Task: estimate the DFT-r2SCAN result for the (11-1) surface plane of lanarkite-type Pb2MoO5.
Answer: surface energy 0.25 J m⁻²

Q: What does r2SCAN+rVV10 give for MgCd2Se3 (Imm2)?
A: The largest principal value of the r2SCAN BTE lattice thermal conductivity tensor at 300 K is 5.58 W/(m·K).